Computed values

We ran r2SCAN+rVV10 on Si(110), H-capped at every top Si atom, with F in place of 0.8 H per nm² (surface area of 1.25 nm² per cell) (remark: from a provisional projection) and found that its initial-state average ICOHP of the back bonds to Si left unbroken, for surface Si that gains 1 added F neighbours is -5.56 eV and its average back-bond ICOHP to Si after surface modification (unbroken bonds, surface Si with 1 added F) is -5.70 eV.